{"formula": "scandium beryllium silicide Sc2BeSi3", "sg": "Fmmm", "xc": "isotropic Eliashberg theory in r2SCAN", "r2SCAN-based isotropic Migdal–Eliashberg critical temperature corrected for spin-orbit interaction where applicable [K]": 0.0}
{"formula": "BaGe7N10", "sg": "Pc", "xc": "r2SCAN", "static relative permittivity": 17}
{"formula": "Th3PN3", "sg": "R3m", "case": "temperature: 300", "xc": "r2SCAN", "lattice thermal conductivity κ_L in the c direction at 300 K from the phonon BTE with the r2SCAN functional [W m⁻¹ K⁻¹]": 5.58}
{"formula": "intermetallic Sr3ZnGa", "sg": "Cmcm", "xc": "r2SCAN+rVV10", "shear modulus [GPa]": 17, "Young's modulus E [GPa]": 40}
{"formula": "tantalum sulfide TaS2", "sg": "P63/mmc", "xc": "r2SCAN", "v_F (rms) [10⁵ m/s]": 2.49, "ħω_p,a [eV]": 2.50, "b-axis plasma frequency [eV]": 2.50, "c-axis plasma frequency [eV]": 0.95}
{"formula": "intermetallic Ta3Be2", "sg": "P4/mbm", "case": "(101) surface plane", "xc": "r2SCAN", "surface energy σ [J/m2]": 3.1}
{"formula": "intermetallic Th5Pd2", "sg": "C2/c", "case": "(100) surface plane", "xc": "r2SCAN", "surface energy σ [J/m2]": 1.2}
{"formula": "MgZrN2", "sg": "I41/amd", "xc": "r2SCAN+rVV10", "phononic thermal conductivity κ_ph parallel to the crystallographic a axis at 300 K from the BTE at the r2SCAN level [W m⁻¹ K⁻¹]": 14.50, "component of the lattice thermal conductivity tensor along b at 300 K (DFT-r2SCAN, BTE) [W m⁻¹ K⁻¹]": 14.50, "lattice thermal conductivity κ_L in the c direction at 300 K from the phonon BTE with the r2SCAN functional [W m⁻¹ K⁻¹]": 11.64, "Λ at κ_cum/κ_L = 0.5 (r2SCAN phonon BTE, 300 K) [nm]": 122.1, "isotopically pure average lattice thermal conductivity at 300 K (r2SCAN, BTE) [W m⁻¹ K⁻¹]": 13.85, "τ_4ph⁻¹/τ_tot⁻¹ for heat-carrying modes (r2SCAN-BTE, T = 300 K) [%]": 8.6}